{"formula": "the sublimation 1/2 Mg2(C9H21Si2)4(s) → MgC18H42Si4(g) (C9H21Si2 has SMILES C[Si](C)(C)C=C[CH-][Si](C)(C)C)", "case": "molecular crystal, space group P21, 2 formula units per primitive cell", "xc": "r2SCAN-D4//rev-vdW-DF2", "remark": "the same calculation in rev-vdW-DF2 missed its lab check on differences between like compounds", "static sublimation energy (no vibrations) [kJ/mol]": 141.0, "sublimation enthalpy at 298 K (estimated as the static energy minus 2RT) [kJ/mol]": 136.0}
{"formula": "theta-Al2O3", "sg": "C2/m", "case": "N on O's site next to N on O's site, in its lowest form at each charge", "xc": "DD-r2SCAN", "remark": "the pair may not be bound; not checked against measurements", "relaxation volume (charge -2, Fermi level at the valence band top) [Å³]": 7.6, "relaxation volume (charge -2, Fermi level at the conduction band bottom) [Å³]": -6.9, "slope of the formation energy with tensile biaxial strain in the (001) plane (charge -2, Fermi level at the valence band top) [meV/%]": -171, "slope of the formation energy with tensile strain under uniaxial stress along [100] (charge -2, Fermi level at the valence band top) [meV/%]": -54}
{"formula": "clean Ta(110)", "case": "C atom (in C14H17Ru; bonded to 3 C and Ru; one of 2 alike) of reacted Ru(EtCp)2 (split into C14H17Ru (on Ta) and H (on Ta)), surface coverage 0.81 nm⁻²", "xc": "RPBE ΔSCF on r2SCAN+rVV10 geometries", "remark": "not checked against measurements; other products may be lower", "core-level C 1s binding-energy shift (relative to C bonded to 3 C and Ru in gaseous Ru(EtCp)2, after adding the adsorbate-free surface's work function) [eV]": -0.69}
{"formula": "product complex of the vapor-phase ligand redistribution GeH4 + AlI3 → GeH3I + AlHI2", "case": "2S+1 = 1", "xc": "ωB97X-D3(BJ)", "Ge-H distance (bond that the reaction breaks) [Å]": 3.19, "Ge-H Mayer bond order (bond that the reaction breaks)": 0.00, "Al-I distance (bond that the reaction breaks) [Å]": 2.75, "Al-I Mayer bond order (bond that the reaction breaks)": 0.48, "Ge-I distance (bond that the reaction forms) [Å]": 2.53, "Ge-I Mayer bond order (bond that the reaction forms)": 0.91}
{"formula": "reaction BF* + H* → HF* + B* on Pt(111)", "xc": "rev-vdW-DF2", "remark": "not checked against measurements", "reaction energy (each species adsorbed separately) [eV]": 2.22}
{"formula": "aluminium nitride (AlN)", "case": "N vacancy adjacent to substitutional Ge on the Al site, overall spin moment 0 μB when the defect charge is +2, 1 μB when it is +1", "xc": "DD-r2SCAN", "remark": "such values missed their lab check", "vertical emission energy if radiative (electron capture at charge +2) [eV]": 2.04, "vertical photoionization energy (electron release from charge +1) [eV]": 4.13, "vertical emission energy if radiative (hole capture at charge +1) [eV]": 2.52, "vertical photoionization energy (hole release from charge +2) [eV]": 4.61}
{"formula": "niobium monoarsenide (NbAs)", "sg": "I41md, tetragonal", "case": "unsupported (100) film with a thickness of 0.69 nm, made, slab of 4 atomic layers, ordered O adlayer (2.4 atoms/nm²) on the top surface", "xc": "PBEsol on rescaled r2SCAN geometries", "remark": "a slightly lower magnetic state may exist", "density of states at the Fermi level (per atom of the conductor) [states/(eV atom)]": 0.784}
{"formula": "non-crystalline Ga-Zn oxide of metal composition Ga:Zn = 5:1", "case": "Ga atom (bonded to 5 O; 2.55 Å from the defect) at interstitial H (charge -1; as a hydroxyl; nearest metals Ga at 2.4 Å, Ga at 2.5 Å, Ga at 2.5 Å, Ga at 2.7 Å and Ga at 2.9 Å)", "xc": "HSE06 on r2SCAN geometries", "remark": "such values missed their lab check; a learned potential made the glass; metals trap two of the electrons; includes a lasting rearrangement of the glass", "quadrupole coupling C_Q of ⁷¹Ga [MHz]": 21.3}
{"formula": "gaseous AsMe2(NHtBu)", "case": "name: (tert-butylamino)dimethylarsine", "xc": "PBE0-D3(BJ)//ωB97X-D3(BJ)", "remark": "not checked against measurements", "vertical ionization energy [eV]": 8.12, "adiabatic ionization energy [eV]": 7.25}
{"formula": "4H-SiC", "sg": "P63mc", "case": "vanadium (V, which isn't a vacancy) on Si's site next to a vacancy of Si, 4H polytype, charge -2, spin 1/2, on the hexagonal site of Si and the quasi-cubic site of Si, about C1 symmetry, nucleus: Si with 4 C at 1.83 to 1.91 Å, 1.83 Å from the atom with the most spin, the higher in isotropic coupling's size of 2 such", "xc": "HSE06", "remark": "the ground state is unsure", "net spin on the atom (in its Voronoi cell) [electrons]": 0.009, "net s spin on the atom (in its PAW sphere) [electrons]": -0.003, "net p spin on the atom (in its PAW sphere) [electrons]": -0.006, "net d spin on the atom (in its PAW sphere) [electrons]": 0.011}
{"formula": "Hf–O bond cleavage by HF in the hafnium silicate cluster model Hf(OH)3-OSi(OH)3 in aqueous solution", "case": "3 additional explicit waters, etchant concentration 1 mol/L, via initial coordination of the entering group to the metal", "xc": "B3LYP-D4/C-PCM", "remark": "this method missed its lab check; the metal has fewer neighbors than in many solids, so may react far more easily than its film; the metal may hold too few waters; ωB97M-V's barriers on metals are below measured ones; forms with a further bridge, which can be much lower, were left out", "Gibbs energy rise at 25 °C (between the two points that set ωB97M-V's barrier) [kJ/mol]": 69.2}
{"formula": "CH2CCH adsorbed on Al/Cu-terminated θ-CuAl2(101)", "xc": "rev-vdW-DF2", "net Bader charge on the adsorbate [e]": -2.02, "work function change on adsorption (one adsorbate per 1.41 nm²) [eV]": -0.10, "highest harmonic wavenumber of the adsorbate [cm-1]": 2980}